{"compound": "La2CoAg", "space_group": "P2/m, No. 10", "method": "DFT (r2SCAN)", "cell volume per atom [A^3/atom]": 24.4}
{"compound": "In4Al2N3P3", "space_group": "P3m1, No. 156", "method": "PET-OMat-S (machine-learned potential)", "single-crystal elastic constant C44 [GPa]": 27.90, "Poisson's ratio from the Hill-averaged bulk and shear moduli": 0.343, "longitudinal wave velocity of the polycrystalline aggregate [km/s]": 5.178, "polycrystalline transverse sound velocity [km/s]": 2.533, "Debye temperature from elastic constants [K]": 317.2}
{"compound": "ordered Ca4Mg2.5Zn0.5", "space_group": "Cmmm, No. 65", "system": "P = 1 GPa", "method": "DFT (r2SCAN)", "calculated band gap [eV]": 0.00}
{"compound": "Fe2Pt5Zn", "space_group": "I4/mmm, No. 139", "system": "FM state", "method": "HSE12", "calculated band gap [eV]": 0.00}
{"compound": "osmium(IV) chloride", "space_group": "Cmmm, No. 65", "method": "r2SCAN+D3(BJ)", "largest atomic spin magnetic moment [μB]": 1.422}
{"compound": "AgAl4", "space_group": "R-3m, No. 166", "method": "DFT-PBEsol", "electronic density of states near the Fermi level (within about 0.2 eV) [states/eV per atom]": 0.343}
{"compound": "hcp argon", "system": "P = 2 GPa", "method": "r2SCAN+D3(BJ)", "cell volume per atom [A^3/atom]": 28.8}
{"compound": "Mg2Pt4B", "space_group": "Cmmm, No. 65", "method": "PET-OMAD-S (machine-learned potential)", "formation energy per atom [eV per atom]": -0.59}
{"compound": "Be2Cd3SSe4", "space_group": "I-4m2", "system": "+3% biaxial strain in the (001) plane", "method": "DFT (r2SCAN)", "cell volume per atom [A^3/atom]": 23.6}
{"compound": "Ga2Al4N3P3", "space_group": "Cm", "method": "DFT (r2SCAN)", "electron band mass [m_0]": 0.29}
{"compound": "LaTiP2", "space_group": "R-3m, No. 166", "method": "DFT-PBEsol", "remark": "without LO-TO splitting", "highest phonon wavenumber at q = 0 (without LO–TO splitting) [1/cm]": 328}
{"compound": "C18H12Br4", "space_group": "P-1, No. 2", "system": "-1.2% isotropic strain within the (001) plane", "method": "M06-HF", "calculated band gap [eV]": 6.72}
{"compound": "ScCrO4", "space_group": "I4_1/amd, No. 141", "system": "initial structure Fddd", "method": "MS-B86bl", "electronic density of states near the Fermi level (within about 0.4 eV) [states/eV per atom]": 0.325, "spin polarization near the Fermi level [%]": 99.90, "largest atomic spin magnetic moment [μB]": 0.999, "ΔE relative to I41/amd [meV atom⁻¹]": 0.000}
{"compound": "Rb2CdGeSe4", "space_group": "I-4, No. 82", "method": "rVV10", "calculated band gap [eV]": 1.41}
{"compound": "HfFe4Zn2Ge", "space_group": "P4/mmm, No. 123", "method": "vdW-DF2", "remark": "doubtful: it relaxed to a cell whose proportions differ from the given one's by over 8%", "formation energy per atom [eV per atom]": 0.06}
{"compound": "V3Se4Te2", "space_group": "P3m1, No. 156", "system": "AFM stacking of FM (11-20) layers", "method": "r2SCAN+D3(BJ)", "remark": "doubtful: it includes the strain energy of another functional's geometry", "energy difference E − EFM (reference initialized as FM) [meV per V atom]": 69.35}